Computed values

| Formula | Symmetry | System | Method | Remark | Result |
|---|---|---|---|---|---|
| Ni3Sb2S2 | C2/m | - | DFT (r2SCAN) | - | magnetization M 0.00 μB/atom |
| PbMn13SeS13 | #1 | - | hybrid DFT (HSE06) | - | magnetization M 0.00 μB/atom |
| CsSc3Zr4N8 | #166 | - | r²SCAN+rVV10 | - | bulk modulus B 185 GPa |
| SnGe6 | #148 | - | r²SCAN+rVV10 | - | shear elastic modulus 48 GPa; E 117 GPa |
| YHf2 | #191 | - | DFT (r2SCAN) | - | average volume per atom 24.9 Å3/atom |
| Tb6ThSe8 | C2/m | - | DFT (r2SCAN) | - | bulk modulus B 76 GPa |
| Sc7Pd39BeSn8Si | #44 | (010) surface plane | DFT (r2SCAN) | - | workfunction 4.68 eV |
| NaLiTlMgSbSe4 | #186 | - | DFT (r2SCAN) | - | mass density 5.05 g/cc; energy relative to competing phases 33 meV atom⁻¹; cohesive energy of the solid 3.07 eV atom⁻¹ |
| monoclinic FeAsO4 | - | - | r²SCAN+rVV10 | - | theoretical E_gap 2.18 eV |
| Sc6Nb3C8 | P1 | - | DFT (r2SCAN) | - | shear elastic modulus 132 GPa; E 315 GPa |
| Bi4O4Se3 | #38 | (100) surface plane | r²SCAN+rVV10 | perhaps lowered by a distortion | surface energy γ 0.66 J/m^2 |
| Pb2As2O7 | #5 | - | DFT (r2SCAN) | - | average volume per atom 16.5 Å3/atom |
| Ba4GeTe2 | Pbam | - | r²SCAN+rVV10 | - | average volume per atom 44.0 Å3/atom |
| NiCu12Ga3 | #123 | - | DFT (r2SCAN) | - | average volume per atom 11.9 Å3/atom |
| PtSbAs | #62 | (011) surface plane | DFT (r2SCAN) | - | workfunction 4.98 eV |
| Li10Lu10O19 | #3 | (010) surface plane | DFT (r2SCAN) | may be polar | surface energy γ 0.84 J/m^2 |
| La6Mg16Si7 | #225 | - | a learned potential, on a structure that the potential relaxed and DFT didn't | - | MLIP-relaxed volume (no DFT relaxation) 22.07 Å3/atom; formation energy from a machine-learning potential on its own relaxed structure without DFT relaxation -0.191 eV atom⁻¹; MLIP energy above competing phases (MLIP-relaxed structure, no DFT relaxation) 202 meV atom⁻¹ |
| Ag2W5S12 | P2 | - | hybrid DFT (HSE06) | - | theoretical direct gap Eg^dir 2.04 eV; theoretical fundamental gap including spin–orbit effects 1.62 eV |
| Ni4IrPd3 | #123 | (100) surface plane | DFT (r2SCAN) | - | surface energy γ 1.91 J/m^2 |
| ordered MgBe3Te1.5Se2.5 | #1 | - | r²SCAN+rVV10 | - | average volume per atom 21.1 Å3/atom |
| ZnTeO3 | #62 | - | DD-r²SCANH with spin-orbit coupling | - | theoretical E_gap 5.04 eV |
| Sr2BeSb2 | Pnma | - | r²SCAN+rVV10 | - | magnetization M 0.00 μB/atom |
| Hf2V3Re | P63/mmc | (20-21) surface | DFT (r2SCAN) | - | surface energy γ 2.76 J/m^2 |
| Ti2Sn2Nb2N3 | #164 | (0001) surface plane | DFT (r2SCAN) | - | surface energy γ 0.07 J/m^2 |